Simulation summary

r²SCAN+rVV10 predicts that polar orthorhombic (Pca21) Hf0.5Zr0.5O2 with Eu on 6.25% of the cation sites and compensating vacancies on 1.56% of the O sites (stress-free, one quasi-random Hf15Zr15Eu2O63 cell, uniform polarization reversal with oxygen crossing the cation planes, through Pbcm) (remark: this method missed its lab check; real films switch at far lower fields) has an intrinsic switching field from the maximum slope of the energy path, forward of 16.8 MV/cm and a backward intrinsic coercive field (maximum-slope estimate from the switching path) of 15.8 MV/cm.
DFT-PBEsol gives C-substituted o-HfO<sub>2</sub> (Pca2₁, polar) with C on 1.56% of anion sites and compensating vacancies on 1.56% of O sites (polar–spacer layer exchange pathway, uniform ferroelectric switching in a Hf<sub>32</sub>CO<sub>62</sub> supercell at zero stress) (remark: the same calculation in r2SCAN+rVV10 missed its lab check; another path to the same state is lower; real films switch at far lower fields) an intrinsic switching field from the maximum slope of the energy path, forward of 14.4 MV/cm and a backward intrinsic coercive field (maximum-slope estimate from the switching path) of 14.4 MV/cm.
DFT (LDA) predicts that ZrO<sub>2</sub>:Ce (Pca2₁, Ce on 12.5% of cation sites) (biaxially strained (-2%) (001) film, single Zr<sub>28</sub>Ce<sub>4</sub>O<sub>64</sub> SQS, coherent polarization reversal by exchange of the polar and nonpolar spacer layers) (remark: the same calculation in r2SCAN+rVV10 missed its lab check; real films switch at far lower fields) has an intrinsic switching field from the maximum slope of the energy path, forward of 8.3 MV/cm and a backward intrinsic coercive field (maximum-slope estimate from the switching path) of 8.6 MV/cm.
DFT-PBEsol predicts that wurtzite AlN with Zn on 8.33% of the cation sites and Hf on 8.33% of the cation sites ((0001) film at +2% biaxial strain, one quasi-random Al40Zn4Hf4N48 cell, uniform polarization reversal through the layered hexagonal structure) (remark: the same calculation in r2SCAN+rVV10 missed its lab check; real films switch at far lower fields) has an intrinsic switching field from the maximum slope of the energy path, forward of 20.1 MV/cm and a backward intrinsic coercive field (maximum-slope estimate from the switching path) of 20.2 MV/cm.
DFT-r2SCAN gives polar orthorhombic ZrO<sub>2</sub> (space group 29) with cation-site Nd at 6.25% and compensating O vacancies on 1.56% of the O sublattice ((001) thin film, in-plane biaxial strain +2%, one Zr<sub>30</sub>Nd<sub>2</sub>O<sub>63</sub> quasirandom supercell, homogeneous ferroelectric switching along the Pbcm path in which O²⁻ penetrates the cation planes) (remark: the same calculation in r2SCAN+rVV10 missed its lab check; real films switch at far lower fields) an intrinsic switching field from the maximum slope of the energy path, forward of 14.9 MV/cm and a backward intrinsic coercive field (maximum-slope estimate from the switching path) of 14.6 MV/cm.
r²SCAN+rVV10 predicts that polar orthorhombic Hf<sub>0.75</sub>Zr<sub>0.25</sub>O<sub>2</sub> (space group 29) with cation-site Sr at 3.12% and compensating O vacancies on 1.56% of the O sublattice (mechanically free, single SQS configuration Hf<sub>23</sub>Zr<sub>8</sub>SrO<sub>63</sub>, uniform polarization flip, spacer layers turn polar and polar layers turn into spacers) (remark: this method missed its lab check; another path to the same state is lower; real films switch at far lower fields) has an intrinsic switching field from the maximum slope of the energy path, forward of 16.7 MV/cm and a backward intrinsic coercive field (maximum-slope estimate from the switching path) of 15.0 MV/cm.
DFT (LDA) gives wurtzite-type ZnO with cadmium substituted on 25% of the cation sites (Zn<sub>36</sub>Cd<sub>12</sub>O<sub>48</sub> SQS (one configuration), (0001) film strained biaxially by +3%, homogeneous +P to -P or reverse switching through the layered hexagonal structure) (remark: the same calculation in r2SCAN+rVV10 missed its lab check; real films switch at far lower fields) an intrinsic switching field from the maximum slope of the energy path, forward of 15.6 MV/cm and a backward intrinsic coercive field (maximum-slope estimate from the switching path) of 15.7 MV/cm.
DFT (LDA) gives (Be, Ti)-codoped w-GaN with Be on 4.17% and Ti on 4.17% of cation sites (fully relaxed, one Ga<sub>44</sub>Be<sub>2</sub>Ti<sub>2</sub>N<sub>48</sub> SQS, uniform switching through the layered hexagonal (P6_3/mmc) structure) (remark: the same calculation in r2SCAN+rVV10 missed its lab check; real films switch at far lower fields) an intrinsic switching field from the maximum slope of the energy path, forward of 36.2 MV/cm and a backward intrinsic coercive field (maximum-slope estimate from the switching path) of 35.3 MV/cm.
r²SCAN+rVV10 predicts that (Ca, Sn)-codoped w-GaN with Ca on 8.33% and Sn on 8.33% of cation sites (fully relaxed, one Ga<sub>40</sub>Ca<sub>4</sub>Sn<sub>4</sub>N<sub>48</sub> SQS, uniform switching through the layered hexagonal (P6_3/mmc) structure) (remark: this method missed its lab check; real films switch at far lower fields) has an intrinsic switching field from the maximum slope of the energy path, forward of 35.9 MV/cm and a backward intrinsic coercive field (maximum-slope estimate from the switching path) of 33.9 MV/cm.
DFT-PBEsol gives N,F-codoped polar orthorhombic Hf<sub>0.5</sub>Zr<sub>0.5</sub>O<sub>2</sub> (Pca2_1) with N on 3.12% and F on 3.12% of the anion sites (zero stress, single Hf<sub>16</sub>Zr<sub>16</sub>O<sub>60</sub>N<sub>2</sub>F<sub>2</sub> SQS, homogeneous polarization switching via Pbcm, O ions crossing the cation planes) (remark: the same calculation in r2SCAN+rVV10 missed its lab check; real films switch at far lower fields) an intrinsic switching field from the maximum slope of the energy path, forward of 18.1 MV/cm and a backward intrinsic coercive field (maximum-slope estimate from the switching path) of 17.6 MV/cm.
DFT-PBEsol predicts that wurtzite Al0.75Sc0.25N with Si on 6.25% of the cation sites and compensating vacancies on 2.08% of the cation sites ((0001) film at +2% biaxial strain, one quasi-random Al32Sc12Si3N48 cell, uniform polarization reversal through the layered hexagonal structure) (remark: the same calculation in r2SCAN+rVV10 missed its lab check; real films switch at far lower fields) has an intrinsic switching field from the maximum slope of the energy path, forward of 15.3 MV/cm and a backward intrinsic coercive field (maximum-slope estimate from the switching path) of 15.7 MV/cm.
DFT-r2SCAN predicts that polar orthorhombic (Pca21) Hf0.5Zr0.5O2 with Ba on 3.12% of the cation sites and Ta on 6.25% of the cation sites (stress-free, one quasi-random Zr15Hf14Ta2BaO64 cell, uniform polarization reversal with oxygen crossing the cation planes, through Pbcm) (remark: the same calculation in r2SCAN+rVV10 missed its lab check; real films switch at far lower fields) has an intrinsic switching field from the maximum slope of the energy path, forward of 16.1 MV/cm and a backward intrinsic coercive field (maximum-slope estimate from the switching path) of 17.2 MV/cm.
DFT-PBEsol gives polar orthorhombic (Pca21) HfO2 with uncompensated vacancies on 3.12% of the O sites ((001) film at +2% biaxial strain, Hf32O62 cell, uniform polarization reversal with the polar and spacer layers swapping roles) (remark: the same calculation in r2SCAN+rVV10 missed its lab check; real films switch at far lower fields) an intrinsic switching field from the maximum slope of the energy path, forward of 31.1 MV/cm and a backward intrinsic coercive field (maximum-slope estimate from the switching path) of 34.5 MV/cm.
DFT-PBEsol predicts that Zn- and W-codoped o-Hf<sub>0.5</sub>Zr<sub>0.5</sub>O<sub>2</sub> (Pca2₁), Zn at 3.12% and W at 3.12% of the cation sublattice (stress-free, one Hf<sub>15</sub>Zr<sub>15</sub>ZnWO<sub>64</sub> SQS, homogeneous ferroelectric reversal along the tetragonal-mediated path) (remark: the same calculation in r2SCAN+rVV10 missed its lab check; the tetragonal structure is no minimum here, so the path may pass by others; real films switch at far lower fields) has an intrinsic switching field from the maximum slope of the energy path, forward of 13.3 MV/cm and a backward intrinsic coercive field (maximum-slope estimate from the switching path) of 12.5 MV/cm.
DFT-PBEsol predicts that wurtzite-type ZnO with calcium substituted on 16.7% of the cation sites (fully relaxed, one Zn<sub>40</sub>Ca<sub>8</sub>O<sub>48</sub> SQS, uniform switching through the layered hexagonal (P6_3/mmc) structure) (remark: the same calculation in r2SCAN+rVV10 missed its lab check; real films switch at far lower fields) has an intrinsic switching field from the maximum slope of the energy path, forward of 14.1 MV/cm and a backward intrinsic coercive field (maximum-slope estimate from the switching path) of 14.2 MV/cm.
DFT-PBEsol gives Hf<sub>0.5</sub>Zr<sub>0.5</sub>O<sub>2</sub> (polar orthorhombic, No. 29) doped with Y on 6.25% of cation sites and H on 3.12% of anion sites (stress-free, one Hf<sub>15</sub>Zr<sub>15</sub>Y<sub>2</sub>O<sub>62</sub>H<sub>2</sub> SQS, homogeneous ferroelectric reversal along the tetragonal-mediated path) (remark: the same calculation in r2SCAN+rVV10 missed its lab check; real films switch at far lower fields) an intrinsic switching field from the maximum slope of the energy path, forward of 11.2 MV/cm and a backward intrinsic coercive field (maximum-slope estimate from the switching path) of 10.1 MV/cm.